Crystal  Symmetry  System  Functional  Result
CoPS  Pmn2₁, orthorhombic  uniaxial [100] strain of -2%  DFT-HSE06  first-shell P bond distance (max.) 2.221 angstrom; average transverse strain 0.441 %
LiP₃Si₂  Imm2, orthorhombic  -  DFT-HSE06  first-shell P bond distance (max.) 2.456 angstrom
PS  C2/c, monoclinic  under an applied pressure of 2 GPa  HSE06+D3  first-shell P bond distance (max.) 2.324 angstrom; volumetric change -15.12 %
AsCdPSn  I2₁2₁2₁, orthorhombic  biaxial ε∥ = +2%, (100) plane  DFT-r2SCAN  first-shell P bond distance (max.) 2.597 angstrom; out-of-plane strain ε⊥ for the (100) orientation -2.333 %